Simulation summary

Mn2CaSb2 (P-3m1), start: HSE06 / DFT (HSE06) / energy gap E_g of the HSE06 starting point for one-shot GW 0.97 eV